Q: What does r2SCAN give for GaAs:Ge (F-43m, N_Ge = 3.4×10²⁰ cm⁻³, 1.56% of As sites) (periodic array of neutral dopants, at the undoped r2SCAN lattice, no spin-orbit coupling) (remark: the same calculation in HSE06 missed its lab check)?
A: The optical band gap widening of the undoped host with the same number of holes in the rigid-band model is 0.284 eV, the hole optical mass from rigid-band filling of the pure host to the same carrier concentration is 0.396 m_e and the unscreened ħω_p (undoped host, rigid bands, same hole concentration) is 1.09 eV.

Q: What does scalar-relativistic LDA give for a system of two uncharged Xe atoms in free space (lowest electronic state found, spin-unrestricted) (remark: unlike r2SCAN's)?
A: The number of unpaired electrons (nα − nβ) at r = 0.6 Å is 4, the number of unpaired electrons (nα − nβ) at r = 0.8 Å is 4 and the number of unpaired electrons (nα − nβ) at r = 1.6 Å is 0.00.

Task: estimate the ωB97M-V/C-PCM//B3LYP-D4 result for the aqueous cleavage of the Si-O bond of SiF-O at a corner of the cage Si4O6, whose other corners bear H (a cluster model of SiO2) by H3PO4 (3 further explicit waters, etchant at 1 mol/L, associative path) (remark: this method missed its lab check).
Answer: ΔG(separated reactants → reactant complex) at 25 °C 24.8 kJ/mol, Gibbs energy of activation Δ‡G for TS1 measured from the isolated reactants (formation of the Si-O bond, 25 °C) 31.5 kJ/mol, ΔG for forming the first intermediate, an adduct, from the separate reactants at 25 °C 34.6 kJ/mol, ΔG(separated reactants → transition state 2) for forming the Si–O bond at 25 °C 39.8 kJ/mol, relative free energy at 25 °C of the adduct formed as the second intermediate, with the sum of the isolated reactants set to zero 12.7 kJ/mol and Gibbs energy ΔG at 25 °C of the third intermediate (an adduct) referenced to infinitely separated reactants 25.5 kJ/mol

Task: estimate the r2SCAN result for Si-terminated C54 TiSi2(010) with 8.0 O atoms per nm², deposited at random and annealed (mean of 2 samples, cut with its top layer 0.72 Å above the next (Ti) layer, 163 Å² surface cell, with a the shortest axis and c the longest) (remark: not checked against measurements; the bare face reconstructs in this cell).
Answer: k∥-conserving fraction of electron reflection 0.37 and electron interband reflection coefficient 0.49

Task: estimate the harmonic transition-state theory on optB88-vdW//rev-vdW-DF2 result for the conversion of adsorbed CH₃OH and adsorbed oxygen into adsorbed CH₃O and adsorbed OH on W(110) (remark: the same calculation in rev-vdW-DF2 missed its lab check on barriers).
Answer: log10 of the reverse rate constant in s⁻¹ at 300 °C, per site at unit coverages 9.2

Q: What does r2SCAN give for dysprosium-doped Hf₀.₅Zr₀.₅O₂ in the polar Pca2_1 phase, Dy on 12.5% of cation sites with compensating V_O on 3.12% of O sites (stress-free, one quasi-random Hf14Zr14Dy4O62 cell, single domain, axis 1 the long one and 3 along the polarization as counted from fluorite) (remark: not checked against measurements)?
A: The elastic stiffness C44 is 74 GPa, the elastic stiffness C55 is 58 GPa and the elastic stiffness C66 is 97 GPa.

Task: estimate the rev-vdW-DF2//r2SCAN+rVV10 result for the reaction MoOCl4 → MoOCl3* + Cl* on Cu(111) (clean surface) (0.88 nm² cell) (remark: not checked against measurements).
Answer: energy change of reaction from isolated reactants to adsorbed products -2.22 eV

Task: estimate the RPBE on rescaled r2SCAN geometries result for an unsupported 0.73-nm-thick nanosheet with (110) faces, made of Ag (space group Fm3̄m) (5 atomic layers, 300 K, current along [001]) (remark: not checked against measurements).
Answer: ballistic conductance per unit width 7.22 G₀/nm, ballistic conductance per unit cross-sectional area 0.752 ×10¹⁵ S/m², ballistic conductance per unit area normalised by its bulk value 0.914 and electrical conductivity normalized to the bulk value for the same constant relaxation time 0.771

Q: What does r2SCAN give for an In atom (neighbours O at 2.08, 2.09, 2.12, 2.14 and 2.24 Å; nearest metal Zn at 3.12 Å; 4.13 Å from the defect) at an O vacancy (charge +1; the missing O was bonded to 1 In and 2 Ga; nearest metals Ga at 1.8 Å, In at 1.9 Å, Ga at 2.8 Å, Ga at 3.2 Å and Ga at 3.6 Å) in amorphous indium gallium zinc oxide with an atomic ratio of In:Ga:Zn = 2:3:1 (remark: a learned potential made the glass; this form is never the stable one in HSE06)?
A: The atomic s spin population ρs in the PAW sphere is -0.001 electrons, the p-electron spin moment of the atom within its PAW sphere is -0.001 electrons and the d-orbital spin population in the atom's PAW sphere is 0.001 electrons.

Task: estimate the ωB97M-V/C-PCM//B3LYP-D4 result for the aqueous cleavage of the Si-O bond of Si(OH)2F-OSi(OH)3 (a cluster model of SiO2) by HF2⁻ with NH4⁺ (3 further explicit waters, etchant at 1 mol/L, its parts already together, an alternative to the lowest path found, associative path) (remark: this method missed its lab check).
Answer: Gibbs free energy barrier at 25 °C (largest rise from the reactants or any preceding minimum) 51.0 kJ/mol

Task: estimate the r2SCAN+rVV10 result for a surface Hf atom (bonded to 4 F and 4 O; 2.2 Å below the adsorbate-free surface's top heavy atom) beside intact adsorbed RuO4 on surface-fluorinated (1̄11)-oriented monoclinic HfO₂ (fluorine areal density 18.3 nm⁻²) (coverage 0.76 per nm²) (remark: the surface is metastable, as it has a lower form; a bond of the surface opens).
Answer: minimum bond distance r_min(Hf–F) 1.92 Å, length of the longest hafnium–fluorine bond 2.22 Å, minimum bond distance r_min(Hf–O) 2.09 Å and length of the longest hafnium–oxygen bond 2.40 Å

Q: What does HISS give for a near-interface V_N in a pseudomorphic Al₀.₂₅Ga₀.₇₅N/GaN(0001) heterostructure (1.0 Å into the Al0.25Ga0.75N from interface 1, the Ga face, (0001), of GaN against Al0.25Ga0.75N, at a site bonded to 4 Ga) (remark: one site in one model; shallow levels aren't counted)?
A: The charge state with minimum formation energy at the GaN VBM is 3 e and the lowest-energy charge state with the Fermi level at the GaN CBM is -1 e.

Q: What does rev-vdW-DF2 give for Sc(MeCp)2 adsorbed on Sc/Si-terminated ScSi(010) (axes c < a < b) (remark: this method missed its lab check)?
A: The formation energy w.r.t. Sc(s) + CH₄(g) + H₂(g) is 8.49 eV.

Task: estimate the ωB97X-D3(BJ) result for the gas-phase protolysis InCp + HCOOH → In(HCOO) + CpH.
Answer: In-O bond length in the first product (bond formed by the reaction) 2.34 Å, In-O Mayer BO (bond formed, product 1) 0.72, q_In (Hirshfeld, product 1) 0.42 e, interatomic distance R(H-C) of the newly created bond in the second product 1.11 Å and MBO of the newly formed H–C bond in product 2 0.92

Q: What does BEEF-vdW on rev-vdW-DF2 geometries give for an ordered monolayer of the phosphonic acid C12H27O3P (R-PO(OH)2 → RPO3H* + H*, R = dodecyl, H* on a surface anion) on bare rutile TiO2(110) (3.49 molecules per nm², 2 per cell) (remark: not checked against measurements; sensitive to the slab's thickness; protons moved, so the layer isn't quite the equation's product)?
A: The reaction energy per molecule relative to the uncoated surface and gas-phase molecules (negative = favorable) is -2.50 eV.

Q: What does transition-state theory on rev-vdW-DF2//r2SCAN+rVV10 give for the reaction RuO4 → RuO4* (in which the surface's Si-N bond parts) at a full inhibitor layer of acetic acid (bound by AcOH + NH2* → C2H3O2* + NH3; 4.3 per nm²), less one molecule per cell, on a-Si₃N₄ slab terminated by NH₂ (4.3 nm⁻²) and NH (4.3 nm⁻²) (1.16 nm² cell, gas at 10 Pa) (remark: not checked against measurements; an upper limit; from a constrained structure, not a true saddle; its edge-sharing tetrahedra may be unusually reactive; one patch of a glass that a learned potential made; other bonds change too; the final products' energy is unknown; the slab has a lower form; the true top may be higher; with estimated vibrations)?
A: The base-10 logarithm of the per-site net rate in s⁻¹ at 150 °C, assuming no competing reactions is -16.0, the base-10 logarithm of the per-site net rate in s⁻¹ at 250 °C, assuming no competing reactions is -12.8 and the base-10 logarithm of the per-site net rate in s⁻¹ at 350 °C, assuming no competing reactions is -10.5.